Calculated properties

nickel copper germanide Ni6CuGe in P-6m2, Pt incorporated on the Ni sublattice (site 1 of 2), 1 in 18 / PBEsol / lattice constant a: 5.012 Å / lattice constant c: 4.067 Å / mean distance from the doped site to its 12 nearest neighbours: 2.547 Å / change in volume per atom: 2.254 %
titanium arsenide Ti4As3 in I-43d, vanadium incorporated on the Ti sublattice, 1 in 16 / r2SCAN / lattice constant a: 7.648 Å / mean distance from the doped site to its 9 nearest neighbours: 2.692 Å / change in volume per atom: -0.558 %
lithium vanadium fluoride LiVF6 in C2/m / PBEsol / lattice constant a: 9.219 Å / lattice constant b: 5.383 Å / lattice constant c: 5.323 Å / β of the conventional cell: 125.3 °
HfNbN2 in P-6m2, Ta substituting for Nb (site 1 of 2), 1 in 12 / r2SCAN / lattice constant a: 3.053 Å / lattice constant c: 16.53 Å / mean distance from the doped site to its 6 nearest neighbours: 2.208 Å / change in volume per atom: -0.047 %